First-principles data

* Ta4Nb4Mo, thin (110)-oriented layer, about 14 Å thick (on the ordered crystal's own axes): DFT-HSE06 work function φ 4.81 eV
* B4PN3 (space group Imm2): r²SCAN+rVV10 average distance d_avg from P to the 3 nearest atoms 1.775 Å
* Sn2SiGeS4Se4 (space group P1): BEEF-vdW (remark: doubtful: it includes the strain energy of another functional's geometry) enthalpy of mixing ΔH_mix from the Cm end members SnGeS2Se2 and SnSiS2Se2 -0.315 meV per atom
* ScIr2In (space group P4/mmm), neutral Sc monovacancy (V_Sc), 32-atom cell, from the pure elements: DFT-PBEsol defect formation enthalpy ΔH_f 4.98 eV
* sodium hexachloromolybdate(III) (space group P-31c), neutral Cl monovacancy (V_Cl), 40-atom cell, from the pure elements: BEEF-vdW (remark: doubtful: it includes the strain energy of another functional's geometry) defect formation enthalpy ΔH_f 3.44 eV
* TaTe3 (space group P2_1/m), neutral Ta interstitial (Ta_i), 32-atom cell, Ta-rich: N12 (remark: doubtful: it includes the strain energy of another functional's geometry) defect formation enthalpy ΔH_f 1.31 eV
* Cr2Ti3NbN6 (space group P3m1): DFT-PBEsol (remark: doubtful: the cell isn't fully relaxed) average DOS within approximately ±0.4 eV of the Fermi level 0.468 states/eV per atom, spin polarisation in the vicinity of the Fermi level 9.49 %, maximum spin magnetic moment on a single atom 2.009 μB
* Si8C7Ge (space group F-43m), neutral C monovacancy (V_C) (site 2 of 2), 64-atom cell, from the pure elements: TPSS (remark: doubtful: it includes the strain energy of another functional's geometry) defect formation enthalpy ΔH_f 4.77 eV